Calculated properties

| compound | space group | system | functional | remark | highest-frequency Γ mode without LO–TO splitting [cm⁻¹] |
|---|---|---|---|---|---|
| LiFeI4 | I-4 | - | r2SCAN | not the ground state; without LO-TO splitting | 271 |
| hcp Hf | P6_3/mmc, no. 194 | +1% biaxial strain in the (10-10) plane, other dimensions held | r2SCAN | without LO-TO splitting | 87 |